Compound, Symmetry, System, Method, Remark, Result
Sr2ZrRuO6, "Fm-3m, No. 225", -, mTASK, -, density of electronic states g(E) within roughly 0.2 eV on either side of the Fermi level 0.251 states/eV per atom; spin polarisation in the vicinity of the Fermi level -100 %; largest atomic spin magnetic moment 1.565 Bohr magnetons
Co3CuAl3, "R3m, No. 160", +1.5% uniaxial strain parallel to [0001], GGA-PBEsol, doubtful, magnetic moment per atom 0.3 μ_B/atom
CuMn2NbO6, "R3, No. 146", -, r²SCAN, -, volume per atom 11 Å^3/atom
HgZn4S5, "I-4, No. 82", -, LDA, -, calculated smallest direct gap 1.202 eV